DFT results

DFT (r2SCAN) run on Ca2ZnN2 (101) surface [I4/mmm, no. 139], Ca termination above N finished: surface energy = 1.26 J/m2
DFT (r2SCAN) run on YNi2Si (010) surface [Pnma, no. 62], Ni termination above YSi finished: surface energy = 1.69 J/m2
DFT (r2SCAN) run on PtAuIn2 (0001) surface [P-3m1, no. 164], a half layer of Au termination above In finished: surface energy = 1.19 J/m2
DFT (r2SCAN) run on ThMg2 (110) surface [Fd-3m, no. 227], a half layer of Mg termination above ThMg finished: surface energy = 1.08 J/m2
r2SCAN+rVV10 run on BaAuP (0001) surface [P63/mmc, no. 194], a half layer of AuP termination above Ba finished: surface energy = 1.23 J/m2
DFT (r2SCAN) run on dicalcium diborate (10-3) surface [P21/c, no. 14], O (out of CaBO4) termination above CaBO3 (out of CaBO4) and CaBO finished: surface energy = 0.62 J/m2
r2SCAN+rVV10 run on Sb2Te3 [P-3m1], (01-13) surface, ending in Te over Sb finished: surface energy = 0.32 J/m2
DFT (r2SCAN) run on BiZr2O2 (001) surface [I4/mmm, no. 139], a half layer of Bi termination above Zr finished: surface energy = 0.89 J/m2
DFT (r2SCAN) run on Ti3P-type Ta3Ge (001) surface, Ge (out of TaGe) termination above Ta (out of TaGe) and Ta finished: surface energy = 2.57 J/m2
DFT (r2SCAN) run on X2-erbium oxyorthosilicate (10-1) surface [C2/c, no. 15], O termination above O and Er finished: surface energy = 1.17 J/m2
DFT (r2SCAN) run on Ca3Zr2O7 (110) surface [Cmcm, no. 63], Ca termination above ZrO4 finished: surface energy = 1.67 J/m2
DFT (r2SCAN) run on Y3Ag2Zn9 (001) surface [Immm, no. 71], Y termination above 2 Zn finished: surface energy = 1.35 J/m2